Calculated properties

Q: What does PBEsol ΔSCF on r2SCAN+rVV10 geometries give for a surface Ru atom (bonded to 9 Ru, and to C of the adsorbate; level with the adsorbate-free surface's top heavy atom; one of 6 alike) beside reacted InMe3 (split into CH3In (on Ru) and 2 × CH3 (on Ru)) on adsorbate-free Ru(0001) (coverage 0.99 per nm²) (remark: its lab check passed, but had no case like this; other products may be lower)?
A: The Ru 3d5/2 XPS peak position on a Fermi-referenced binding-energy scale calibrated with one measured line is 279.80 eV and the ruthenium 3d5/2 core-electron binding energy shift (ΔCEBE) from the same level in the substrate is -0.19 eV.

Task: estimate the r2SCAN+rVV10 result for polar orthorhombic (Pca21) ZrO2 with Si on 6.25% of the cation sites ((001) film at -3% biaxial strain, one quasi-random Zr30Si2O64 cell, uniform polarization reversal with oxygen crossing the cation planes, through Pbcm).
Answer: cell volume per cation at the saddle point 32.23 Å^3 and calculated bandgap (at the transition state) 4.12 eV

Task: estimate the PBEsol result for a single Al adatom on monolayer MoS2 under 1.5% of biaxial tension (remark: the same calculation in r2SCAN+rVV10 missed its lab check on metal adatoms).
Answer: adatom adsorption energy E$_{ads}$ (gas-phase atom as zero, negative if bound) -1.784 eV

Task: estimate the HSE06-D3(BJ)//r2SCAN+rVV10 result for the reaction Si-H* + Mo(MeCp)(CO)2(NO) → Si-Mo(CO)2(NO)* + MeCpH (Mo(MeCp)(CO)2(NO) = dicarbonyl(methylcyclopentadienyl)(nitrosyl)molybdenum) on Si(100)-2×1:H, with a single H on every dimer atom (1.18 nm² cell) (remark: r2SCAN+rVV10 missed its lab check on barriers).
Answer: activation barrier relative to the adsorbed state 2.08 eV and ΔE‡ relative to the separated reactants 1.38 eV

Task: estimate the optB88-vdW//rev-vdW-DF2 result for Si-terminated HfSi(210) (unit cell with b < c < a) with an adsorbed layer of CN (1.07 nm² cell) (remark: not checked against measurements).
Answer: average formation energy per adsorbate at a coverage of 0.9 nm⁻², relative to gas-phase CH$_4$, NH$_3$ and H$_2$ 1.75 eV, average formation energy per adsorbate at a coverage of 1.9 nm⁻², relative to gas-phase CH$_4$, NH$_3$ and H$_2$ 1.83 eV, average formation energy per adsorbate at a coverage of 3.7 nm⁻², relative to gas-phase CH$_4$, NH$_3$ and H$_2$ 1.87 eV, average formation energy per adsorbate at a coverage of 5.6 nm⁻², relative to gas-phase CH$_4$, NH$_3$ and H$_2$ 2.00 eV and average formation energy per adsorbate at a coverage of 13.1 nm⁻², relative to gas-phase CH$_4$, NH$_3$ and H$_2$ 3.12 eV

Q: What does HSE06 + transition-state theory with r2SCAN prefactors give for an O vacancy in amorphous In-Ga-Zn oxide (In:Ga:Zn = 2:1:2) (161-atom sample no. 6) (remark: a learned potential made the glass; not checked against measurements; the highest saddle's energy is only estimated; corrected for the glass's own relaxation)?
A: The log10(D [cm²/s]) (q = +2, T = 100 °C) is -24.0, the log10(D [cm²/s]) (q = +2, T = 200 °C) is -19.3, the log10(D [cm²/s]) (q = +2, T = 300 °C) is -16.3 and the log10(D [cm²/s]) (q = +2, T = 400 °C) is -14.2.

Q: What does HSE06 + Boltzmann transport with a constant relaxation time give for Li$_7$Ge$_2$ (space group Cmmm, #65) (r2SCAN structure, axes c < a < b) (remark: the same calculation in r2SCAN missed its lab check on Hall coefficients for a constant mean free path; so anisotropic that a polycrystal's value can lie far from the mean)?
A: The ordinary Hall coefficient for B ∥ a and ω$_{cτ}$ ≪ 1 at 295 K (R$_H$ < 0 for electrons) is -7.65 ×10⁻¹⁰ m³/C, the normal Hall coefficient at 295 K (low field along b, negative for n-type conduction) is 1.97 ×10⁻¹⁰ m³/C, the weak-field ordinary Hall constant at 295 K for a c-axis field (positive if hole-like) is -3.29 ×10⁻¹⁰ m³/C and the low-field ordinary Hall constant at 295 K, averaged over field directions (positive if hole-like) is -2.99 ×10⁻¹⁰ m³/C.

Q: What does transition-state theory on r2SCAN-D4//PBE0-D3(BJ) give for the gas-phase reaction Si(NMe2)3(NEt2) → SiH(NMe2)3 + EtN=CHMe (remark: not checked against measurements)?
A: The log10 of the first-order rate coefficient at the high-pressure limit, in s⁻¹, at 200 °C is -19.4, the log10 of the first-order rate coefficient at the high-pressure limit, in s⁻¹, at 300 °C is -13.8 and the log10 of the first-order rate coefficient at the high-pressure limit, in s⁻¹, at 400 °C is -9.8.

Task: estimate the PBEsol on r2SCAN geometries result for the model's 4 Ti atoms bonded to five N and two O in the electrode in a stack of amorphous ZrO$_2$ film with TiN(001) top and bottom electrodes and 5.2 × 10¹⁴ cm⁻² of extra oxygen (remark: atoms' shifts narrowly missed their lab check; one small model of the interface).
Answer: mean initial-state Ti 2p binding energy shift relative to the electrode-interior average 0.85 eV, lowest Ti 2p binding energy shift in the initial-state approximation, relative to the average binding energy in the electrode interior 0.81 eV and maximum initial-state ΔE$_B$(Ti 2p) relative to the mean E$_B$ inside the electrode 0.94 eV

Q: What does r2SCAN give for substitutional P on the Al site at the Al$_3$Sc(111)/Ru(0001) coincidence interface (one solute atom per 0.87 nm², matched at 3:13 surface cells, rotated by 16.1°, Ru strained by 2.7% and 2.7%) (remark: not checked against measurements; an idealized interface, with no sites tried inside the Ru)?
A: The energy change on moving the solute from a substitutional site in bulk Al$_3$Sc to the most stable segregation site is -0.88 eV.

Task: estimate the ωB97M-V//ωB97X-D3(BJ) result for the unimolecular gas-phase decomposition of Pt(C$_2$H$_4$)(CO)$_3$ to Pt(CO)$_3$ + C$_2$H$_4$ (remark: not checked against measurements).
Answer: dissociation energy at 0 K 0.34 eV

Task: estimate the ωB97X-D3(BJ) result for the exit-channel complex of the gas-phase MoOCl$_3$ + H → MoOCl$_2$ + HCl abstraction (triplet).
Answer: length of the Mo–Cl bond that is cleaved in the reaction 2.69 Å, MBO(Mo–Cl) for the bond broken during the reaction 0.35, H–Cl distance (bond formed in the reaction) 1.29 Å and bond order (Mayer) of the H–Cl bond formed on going from reactants to products 0.93

Q: What does optB88-vdW//r2SCAN+rVV10 give for the reaction O-H* + Ru(tmm)(CO)3 → O-Ru(CO)3(tmm·H)* (Ru(tmm)(CO)3 = tricarbonyl(trimethylenemethane)ruthenium) at a full inhibitor layer of CF3COOH (bound by CF3COOH + OH* → C2O2F3* + H2O; 3.4 per nm²), less one molecule per cell, on amorphous SiO2 with 4.1 OH per nm² (1.45 nm² cell) (remark: not checked against measurements; from a constrained structure, not a true saddle; one patch of a glass that a learned potential made; the slab has a lower form)?
A: The ΔE‡ relative to the separated reactants is 0.44 eV, the activation barrier relative to the adsorbed state is 1.24 eV and the ΔE‡ shift of the TS level by the inhibitor (inhibited − uninhibited, best site on each) is 0.54 eV.

Task: estimate the HSE06 result for an O vacancy near the interface of SiO$_2$ on the (0001) and (000-1) faces of 4H-SiC (4.0 Å into the amorphous SiO2 from interface 1, the Si face, (0001), of 4H-SiC against SiO2, at a site bonded to 2 Si) (remark: one site in one model; one charge is only metastable; a nearby site is lower; a lower state of another sort isn't counted; this method missed its lab check; includes rebonding).
Answer: mass-weighted distortion ΔQ (+2/0) 13.0 amu^½ Å

Q: What does ωB97M-V/C-PCM//B3LYP-D4 give for the Si–Si cleavage step in silicon wet etching by aqueous OH⁻ with N(CH$_3$)$_4$⁺ (cluster model SiH$_2$(SiH$_3$)-SiH$_3$) (3 further explicit waters, etchant at 1 mol/L, its parts already together, associative path) (remark: this method missed its lab check; the change with temperature is unreliable)?
A: The log10 k (Eyring, per bond, k in s⁻¹, 80 °C, 1 M preassociated etchant) is 5.6.

Task: estimate the r2SCAN result for a near-interface Ge dangling bond with three Ge back-bonds at HfO$_2$/Ge(001) (0.7 Å into the Ge from interface 2, the lower (001) face of Ge against HfO2, total charge 0, reaction: Ge• + H2 → Ge-H + H) (remark: one path at one site in one model; the released atom ends up bonded, not free; an end point may not be fully relaxed; more than one step, with one saddle converged; not checked against measurements).
Answer: E$_{TS}$ − E(DB⁰) − E(H$_2$, gas) 1.32 eV

Task: estimate the optB88-vdW//r2SCAN+rVV10 result for the reaction O-H* + MoCl5 → O-MoCl4* + HCl at a full inhibitor layer of aniline (bound by aniline + OH* → C6H6N* + H2O; 2.7 per nm²) on amorphous MoO3 with 4.1 OH per nm² (a model of molybdenum's native oxide) (1.46 nm² cell) (remark: not checked against measurements; a higher saddle may lie on the way; a structure isn't fully relaxed; from a constrained structure, not a true saddle; one patch of a glass that a learned potential made).
Answer: ΔE‡ relative to the separated reactants -0.68 eV, activation barrier relative to the adsorbed state 0.65 eV and ΔE‡ shift of the TS level by the inhibitor (inhibited − uninhibited, best site on each) -0.24 eV

Task: estimate the r2SCAN+rVV10 result for a shorted capacitor of wurtzite Al0.67Sc0.33N (0001) between Nb(110) electrodes (8 cation planes thick, ordered alloy with zigzag chains of the rarer cation, bcc Nb strained to fit the film, abrupt single-domain model) (remark: not checked against measurements).
Answer: average out-of-plane polar off-centering of cations relative to anions in the bulk 0.50 Å

Q: What does LDA give for Ce-substituted Pca2₁ Hf$_{0.5}$Zr$_{0.5}$O$_2$, 6.25% of cation sites ((111) film at 0% biaxial strain, one quasi-random Hf15Zr15Ce2O64 cell, single domain, axis 1 the long one and 3 along the polarization as counted from fluorite) (remark: not checked against measurements)?
A: The stiffness tensor element c$_{11}$ is 401 GPa, the stiffness tensor element c$_{22}$ is 400 GPa, the stiffness tensor element c$_{33}$ is 383 GPa, the stiffness tensor element c$_{23}$ is 140 GPa, the stiffness tensor element c$_{13}$ is 133 GPa and the stiffness tensor element c$_{12}$ is 167 GPa.

Task: estimate the transition-state theory on optB88-vdW//r2SCAN+rVV10 result for the reaction O-H* + MoCl5 → O-MoCl4* + HCl at a full inhibitor layer of butanethiol (bound by BuSH + OH* → C4H9S* + H2O; 2.7 per nm²), less one molecule per cell, on OH-terminated amorphous TiO$_2$ (4.1 OH nm⁻²) (1.46 nm² cell, gas at 10 Pa) (remark: not checked against measurements; from a constrained structure, not a true saddle; one patch of a glass that a learned potential made; the true top may be higher; with estimated vibrations).
Answer: log10 of the rate constant from the adsorbed state in s⁻¹ at 400 °C 2.6

Task: estimate the HSE06-D3(BJ)//r2SCAN+rVV10 result for the reaction AsH3(g) + CH3* → AsH2* + CH4(g) (exchange with a surface group; the molecule's H atom bonds to the surface group's C atom, and the rest of the molecule stays on the surface) at a surface Ga atom on otherwise clean GaAs(001)-c(4×4)α (a neighbouring As bears H, the dimer is the middle one of its block, 1.28 nm² cell) (remark: not checked against measurements).
Answer: E$_a$ from the adsorbed state 1.42 eV, ΔE$_{TS}$ with reactants at infinite separation as reference 0.71 eV and ΔE‡_rev (adsorbed products) 1.02 eV

Q: What does LAK with a full core hole on r2SCAN geometries give for an O atom (neighbours Ga at 1.86 Å (which has 4 O), Ga at 1.88 Å (4 O), Ga at 1.89 Å (4 O)) in amorphous In-Ga-Zn-O (In:Ga:Zn = 1:3:2) (defect-free, quenched sample 4, 1 eV broadening, energy scale calibrated to ZnO's measured peak) (remark: such values missed their lab check; a learned potential made the glass)?
A: The O K-edge onset energy (σ = 0.25 Mb) is 533.26 eV, the centre of gravity of the oxygen K-edge X-ray absorption spectrum over 528–548 eV is 538.71 eV, the 1st peak energy in O K-XANES (of 2 peaks) is 535.3 eV and the E$_{peak}$ (O K-edge XAS, 2nd of 2 peaks) is 537.7 eV.

Q: What does RPBE//rev-vdW-DF2 give for the reaction Mo(NH2)* → Mo* + NH2* on Mo/N-terminated β-Mo2N(001) (remark: this method puts whole depositions too far uphill)?
A: The ΔE$_{rxn}$ (species adsorbed separately) is 0.47 eV.

Task: estimate the HSE06 + Boltzmann transport with a constant relaxation time result for filled skutterudite LaRu$_4$Sb$_{12}$ (r2SCAN structure) (remark: the same calculation in r2SCAN missed its lab check on Hall coefficients for a constant mean free path).
Answer: weak-field ordinary Hall coefficient at 295 K 22.9 ×10⁻¹⁰ m³/C

Task: estimate the HSE06 result for F on C's site in 4H-SiC (space group P63mc) (in its lowest form at each charge) (remark: not checked against measurements).
Answer: formation enthalpy change ΔH$_f$ of the defect (q = +3, E$_F$ = E$_{VBM}$) at -1.5% hydrostatic volumetric strain 104 meV, formation enthalpy change ΔH$_f$ of the defect (q = +3, E$_F$ = E$_{VBM}$) at +1.5% hydrostatic volumetric strain -107 meV, change in defect formation energy at -2% biaxial strain in the (001) plane for charge state +3, with the Fermi level at the VBM 452 meV, change in defect formation energy at +2% biaxial strain in the (001) plane for charge state +3, with the Fermi level at the VBM -29 meV, ΔE$_{form}$ (-1% strain, uniaxial stress ∥ [100], q = +3, E$_F$ at VBM, most stable orientation) 238 meV and ΔE$_{form}$ (+1% strain, uniaxial stress ∥ [100], q = +3, E$_F$ at VBM, most stable orientation) 38 meV

Q: What does r2SCAN molecular dynamics give for one impact of a neutral 25 eV Cl atom on monoclinic-phase HfO$_2$(-111) without adsorbates (incident along the normal, on a line that passes 0.80 Å from O 1.2 Å below the top and 1.59 Å from Hf 1.2 Å below the top, slab at 0 K, depths below the host's highest atom, negative above it) (remark: one trajectory, not a mean)?
A: The r(projectile–nearest atom) at t = 0.8 fs is 3.71 Å, the r(projectile–nearest atom) at t = 6.1 fs is 3.23 Å, the r(projectile–nearest atom) at t = 11.5 fs is 2.82 Å, the r(projectile–nearest atom) at t = 16.8 fs is 2.34 Å, the r(projectile–nearest atom) at t = 22.3 fs is 1.81 Å and the r(projectile–nearest atom) at t = 28.8 fs is 1.49 Å.

Task: estimate the r2SCAN-D4/SMD//B3LYP-D4 with no outer waters result for the aqueous conversion of [Ta(SO4)(OH)3(H2O)2] (distorted octahedral, singlet, ligand bound by 1 sulfuryl O) to [Ta(SO4)(OH)3(H2O)] (octahedral, singlet, ligand bound by 2 sulfuryl O) (balanced by liquid water; ligand, in any protonation state: sulfate) (remark: not checked against measurements).
Answer: standard Gibbs free energy change at 25 °C 10.2 kJ/mol

Task: estimate the r2SCAN+rVV10 result for a free-standing Hf$_{0.5}$Zr$_{0.5}$O$_2$ slab (parent phase: monoclinic P21/c, orientation: (101), cation layers: 8) (Hf and Zr in alternate planes, bare) (remark: the same calculation in HSE06 missed its lab check; the k-mesh can miss a band edge).
Answer: depth of the bulk valence band maximum below the average of the two surface vacuum levels 6.24 eV

Task: estimate the RPBE result for C interstitial at the asymmetric Σ27 (1 -4 1)/(-11 -4 5) grain boundary in bcc W (θ = 35.4°) (site ranked 11 of 77 from the most stable by a learned potential, 0.78 solute atoms per nm²) (remark: not checked against measurements).
Answer: energy of segregation from the most favorable bulk W site (negative for exothermic segregation) -2.25 eV

Q: What does CCSD(T)//ωB97X-D3(BJ) give for the gas-phase dissociative electron attachment e⁻ + ZrCpH2 → ZrCpH⁻ + H (remark: not checked against measurements; a ground state's spin is unsure)?
A: The thermochemical threshold at 0 K is 2.43 eV.

Q: What does HSE06 ΔSCF on r2SCAN geometries give for a Ga atom (neighbours O at 1.91, 1.94, 1.99, 2.00, 2.01 and 2.33 Å; nearest metal Ga at 2.82 Å) in amorphous In-Ga-Zn-O (In:Ga:Zn = 1:4:1) (defect-free, quenched sample 1) (remark: not checked against measurements; a learned potential made the glass)?
A: The Ga 2p chemical shift in binding energy, referenced to the average of all Ga sites in the defect-free film is -0.27 eV.

Q: What does PBE0-D3(BJ)//ωB97X-D3(BJ) give for the gas-phase dissociation SiF4(py) → SiF4 + pyridine (py: pyridine) (remark: not checked against measurements)?
A: The dissociation energy at 0 K is 0.40 eV.